Simulation summary

Calculations on an O atom (bonded to 1 In and 2 Ga at 1.86 to 2.16 Å) (the higher in coupling of 2 such) in amorphous In-Ga-Zn-O (In:Ga:Zn = 1:2:1) (defect-free, quenched sample 4) with r2SCAN with semicore states (remark: such values missed their lab check; a learned potential made the glass) yield a ¹⁷O NMR quadrupolar coupling parameter C_Q of 5.88 MHz. Calculations on an O atom (bonded to 3 In at 2.08 to 2.14 Å) in amorphous InZnO_x (In/Zn = 2/1) (defect-free, quenched sample 2) with LAK on r2SCAN geometries (remark: such values missed their lab check; a learned potential made the glass) yield a ¹⁷O NMR quadrupolar coupling parameter C_Q of 3.73 MHz. With r2SCAN with semicore states, we obtain for an O atom (bonded to 4 In at 2.16 to 2.32 Å) in amorphous InZnO_x (In/Zn = 1/3) (defect-free, quenched sample 1) (remark: such values missed their lab check; a learned potential made the glass) a ¹⁷O NMR quadrupolar coupling parameter C_Q of -2.20 MHz. Calculations on an O atom (bonded to 1 In and 3 Zn; to 4 Zn without the defect; 2.20 Å from the defect) at an O vacancy (charge +2; the missing O was bonded to 2 In and 2 Zn; nearest metals Zn at 2.1 Å, In at 2.1 Å, In at 2.5 Å, Zn at 2.7 Å and Zn at 3.3 Å) in amorphous In-Ga-Zn-O (In:Ga:Zn = 1:1:2) with HSE06 on r2SCAN geometries (remark: such values missed their lab check; a learned potential made the glass) yield a ¹⁷O NMR quadrupolar coupling parameter C_Q of 4.28 MHz. With HSE06 on r2SCAN geometries, we obtain for an O atom (neighbours Zn at 2.07 Å (which has 5 O), In at 2.12 Å (5 O), Zn at 2.13 Å (4 O), In at 2.19 Å (5 O); 2.44 Å from the defect) at an O vacancy holding one H (charge +1; as H on metal; the missing O was bonded to 1 In and 3 Zn; nearest metals Zn at 1.8 Å, In at 2.1 Å, Zn at 2.4 Å, Zn at 2.4 Å and In at 3.6 Å) in amorphous In-Ga-Zn oxide (In:Ga:Zn = 5:1:6) (remark: such values missed their lab check; a learned potential made the glass) a ¹⁷O NMR quadrupolar coupling parameter C_Q of -3.13 MHz and an EFG tensor asymmetry of 0.46. With LAK on r2SCAN geometries, we obtain for an O atom (bonded to 1 In and 2 Zn; 3.53 Å from the defect) at an O vacancy (charge 0; the missing O was bonded to 1 Ga and 3 Zn; nearest metals Zn at 1.7 Å, Ga at 1.8 Å, Zn at 2.2 Å, Zn at 3.3 Å and Zn at 3.5 Å) in low-density a-InGaZnO<sub>4</sub> (ρ = 5.53 g/cm³) (remark: such values missed their lab check; a learned potential made the glass) a ¹⁷O NMR quadrupolar coupling parameter C_Q of 3.49 MHz. With r2SCAN with semicore states, we obtain for an O atom (bonded to 1 In and 2 Ga at 1.82 to 2.26 Å) in amorphous InGaO_x (In/Ga = 1/1) (defect-free, quenched sample 3) (remark: such values missed their lab check; a learned potential made the glass) a ¹⁷O NMR quadrupolar coupling parameter C_Q of 6.43 MHz. With LAK on r2SCAN geometries, we obtain for an O atom (bonded to 3 In; 3.53 Å from the defect) at an O vacancy holding one H (charge -1; as H on metal; the missing O was bonded to 3 In; nearest metals Ga at 1.6 Å, In at 2.1 Å, In at 2.1 Å, In at 2.2 Å and In at 3.9 Å) in amorphous In-Ga-Zn-O (In:Ga:Zn = 10:1:1) (remark: such values missed their lab check; a learned potential made the glass; it may ionize in a larger cell; metals trap two of the electrons, and in HSE06 such forms are almost never as stable as charge +1) a ¹⁷O NMR quadrupolar coupling parameter C_Q of -4.14 MHz. Calculations on an O atom (bonded to 1 In and 3 Zn; 2.96 Å from the defect) at an O vacancy holding one H (charge -1; as H on metal; the missing O was bonded to 2 In and 1 Zn; nearest metals In at 1.6 Å, In at 2.1 Å, In at 2.2 Å, Zn at 2.6 Å and Zn at 3.1 Å) in amorphous In-Ga-Zn oxide (In:Ga:Zn = 3:1:1) with HSE06 on r2SCAN geometries (remark: such values missed their lab check; a learned potential made the glass; it may ionize in a larger cell; metals trap two of the electrons, and in HSE06 such forms are almost never as stable as charge +1) yield a ¹⁷O NMR quadrupolar coupling parameter C_Q of -3.57 MHz. With LAK on r2SCAN geometries, we obtain for an O atom (bonded to 3 In and 1 Zn; 3.22 Å from the defect) at interstitial H (charge -1; as a hydroxyl; nearest metals In at 2.7 Å, In at 2.8 Å, In at 2.9 Å, Ga at 2.9 Å and Ga at 2.9 Å) in amorphous In-Ga-Zn-O (In:Ga:Zn = 2:1:1) (remark: such values missed their lab check; a learned potential made the glass; metals trap two of the electrons, and in HSE06 such forms are almost never as stable as charge +1; includes a lasting rearrangement of the glass) a ¹⁷O NMR quadrupolar coupling parameter C_Q of 1.36 MHz. With DFT (r2SCAN), we obtain for an O atom (bonded to 1 Ga and 2 Zn; 3.22 Å from the defect) at an O vacancy holding two H (charge 0; as two H on metals; the missing O was bonded to 1 Ga and 3 Zn; nearest metals Ga at 1.8 Å, Zn at 2.0 Å, Zn at 2.2 Å, Zn at 2.2 Å and Ga at 3.0 Å) in amorphous In-Ga-Zn-O (In:Ga:Zn = 1:3:2) (remark: such values missed their lab check; a learned potential made the glass) a ¹⁷O NMR quadrupolar coupling parameter C_Q of 4.69 MHz and an EFG tensor asymmetry of 0.76. Calculations on an O atom (bonded to 3 In and 1 Ga; to 2 In and 1 Ga without the defect; 2.68 Å from the defect) at an O vacancy holding two H (charge 0; as two H on metals; the missing O was bonded to 1 In, 1 Ga and 2 Zn; nearest metals Ga at 1.9 Å, Zn at 2.1 Å, Zn at 2.1 Å, In at 2.4 Å and Zn at 3.3 Å) in amorphous In-Ga-Zn oxide (In:Ga:Zn = 2:1:3) with HSE06 on r2SCAN geometries (remark: such values missed their lab check; a learned potential made the glass; the sign means little, as η is near 1) yield a ¹⁷O NMR quadrupolar coupling parameter C_Q of 3.32 MHz. Calculations on an O atom (bonded to 1 In, 1 Ga and 1 Zn; 3.36 Å from the defect) at an O vacancy (charge 0; the missing O was bonded to 2 In, 1 Ga and 1 Zn; nearest metals Ga at 1.8 Å, In at 2.1 Å, In at 2.1 Å, Zn at 2.5 Å and Ga at 3.5 Å) in amorphous In-Ga-Zn-O (In:Ga:Zn = 5:1:3) with DFT (r2SCAN) (remark: such values missed their lab check; a learned potential made the glass) yield a ¹⁷O NMR quadrupolar coupling parameter C_Q of 5.10 MHz and an EFG tensor asymmetry of 0.70. With DFT (r2SCAN), we obtain for an O atom (bonded to 2 Ga and 1 Zn; 3.78 Å from the defect) at an O vacancy (charge +2; the missing O was bonded to 1 In and 2 Ga; nearest metals Ga at 2.1 Å, Ga at 2.3 Å, Ga at 2.5 Å, In at 2.9 Å and Ga at 2.9 Å) in amorphous In-Ga-Zn oxide (In:Ga:Zn = 1:4:1) (remark: such values missed their lab check; a learned potential made the glass) a ¹⁷O NMR quadrupolar coupling parameter C_Q of -5.63 MHz and an EFG tensor asymmetry of 0.83. With HSE06 on r2SCAN geometries, we obtain for an O atom (bonded to 3 Ga; 2.32 Å from the defect) at an O vacancy holding one H (charge -1; as H on metal; the missing O was bonded to 4 Ga; nearest metals Ga at 1.2 Å, Ga at 1.5 Å, Ga at 3.2 Å, Ga at 3.4 Å and Ga at 3.4 Å) in amorphous form of Ga<sub>2</sub>O<sub>3</sub> (remark: such values missed their lab check; a learned potential made the glass; metals trap two of the electrons, and in HSE06 such forms are almost never as stable as charge +1) a ¹⁷O NMR quadrupolar coupling parameter C_Q of 2.58 MHz. With DFT (r2SCAN), we obtain for an O atom (bonded to 4 In at 2.10 to 2.53 Å) in amorphous In2O3 (defect-free, quenched sample 1) (remark: such values missed their lab check; a learned potential made the glass) a ¹⁷O NMR quadrupolar coupling parameter C_Q of 4.76 MHz and an EFG tensor asymmetry of 0.57. With DFT (r2SCAN), we obtain for an O atom (bonded to 1 In and 3 Zn; 2.54 Å from the defect) at an O vacancy (charge +2; the missing O was bonded to 1 In and 3 Zn; nearest metals Zn at 2.0 Å, Zn at 2.3 Å, In at 2.4 Å, Zn at 2.6 Å and Zn at 3.3 Å) in amorphous In-Ga-Zn-O (In:Ga:Zn = 1:1:4) (remark: such values missed their lab check; a learned potential made the glass) a ¹⁷O NMR quadrupolar coupling parameter C_Q of 2.43 MHz and an EFG tensor asymmetry of 0.19. With LAK on r2SCAN geometries, we obtain for an O atom (bonded to 1 Ga and 3 Zn; 3.21 Å from the defect) at interstitial H (charge +1; as a hydroxyl; nearest metals Zn at 2.3 Å, Ga at 2.4 Å, Ga at 2.8 Å, Zn at 3.0 Å and Zn at 3.1 Å) in amorphous GaZnO_x (Ga/Zn = 1/2) (remark: such values missed their lab check; a learned potential made the glass; includes a lasting rearrangement of the glass; the sign means little, as η is near 1) a ¹⁷O NMR quadrupolar coupling parameter C_Q of -3.05 MHz. With LAK on r2SCAN geometries, we obtain for an O atom (bonded to 4 Zn at 1.95 to 2.10 Å) in amorphous In-Zn oxide (In:Zn = 1:5) (defect-free, quenched sample 2) (remark: such values missed their lab check; a learned potential made the glass) a ¹⁷O NMR quadrupolar coupling parameter C_Q of -1.61 MHz. With r2SCAN with semicore states, we obtain for an O atom (bonded to 2 Ga and 1 Zn at 1.84 to 1.90 Å) in amorphous In-Ga-Zn-O (In:Ga:Zn = 1:3:6) (defect-free, quenched sample 3) (remark: such values missed their lab check; a learned potential made the glass) a ¹⁷O NMR quadrupolar coupling parameter C_Q of 5.51 MHz. With LAK on r2SCAN geometries, we obtain for an O atom (of a hydroxyl; neighbours Zn at 2.09 Å (which has 5 O), In at 2.18 Å (6 O), In at 2.34 Å (6 O); H at 0.994 Å; 0.99 Å from the defect) at interstitial H (charge +1; as a hydroxyl; nearest metals Zn at 2.3 Å, In at 2.6 Å, In at 2.6 Å, Zn at 2.6 Å and In at 3.0 Å) in amorphous In-Ga-Zn oxide (In:Ga:Zn = 4:2:3) (remark: such values missed their lab check; a learned potential made the glass; the structure isn't a minimum in HSE06; includes a lasting rearrangement of the glass) a ¹⁷O NMR quadrupolar coupling parameter C_Q of -4.98 MHz and an EFG tensor asymmetry of 0.22. Calculations on an O atom (neighbours Ga at 1.84 Å (which has 4 O), Ga at 1.84 Å (3 O), Zn at 1.96 Å (4 O); 2.39 Å from the defect) at an O vacancy holding one H (charge -1; as H on metal; the missing O was bonded to 3 Ga; nearest metals Ga at 1.8 Å, Ga at 2.4 Å, Ga at 2.5 Å, Ga at 2.6 Å and Zn at 3.0 Å) in amorphous GaZnO_x (Ga/Zn = 2/1) with HSE06 on r2SCAN geometries (remark: such values missed their lab check; a learned potential made the glass; metals trap two of the electrons, and in HSE06 such forms are almost never as stable as charge +1) yield a ¹⁷O NMR quadrupolar coupling parameter C_Q of 5.49 MHz and an EFG tensor asymmetry of 0.44. With LAK on r2SCAN geometries, we obtain for an O atom (bonded to 3 Ga; 2.48 Å from the defect) at an O vacancy (charge 0; the missing O was bonded to 3 Ga; nearest metals Ga at 1.6 Å, Ga at 1.6 Å, Ga at 2.3 Å, Ga at 3.3 Å and Ga at 3.7 Å) in amorphous GaZnO_x (Ga/Zn = 5/1) (remark: such values missed their lab check; a learned potential made the glass) a ¹⁷O NMR quadrupolar coupling parameter C_Q of 4.70 MHz. Calculations on an O atom (bonded to 3 Ga; 3.78 Å from the defect) at interstitial H (charge +1; as a hydroxyl; nearest metals Ga at 2.4 Å, Ga at 2.4 Å, Ga at 2.7 Å, Ga at 2.8 Å and Ga at 3.0 Å) in amorphous In-Ga oxide (In:Ga = 1:2) with DFT (r2SCAN) (remark: such values missed their lab check; a learned potential made the glass; includes a lasting rearrangement of the glass) yield a ¹⁷O NMR quadrupolar coupling parameter C_Q of 5.57 MHz and an EFG tensor asymmetry of 0.53.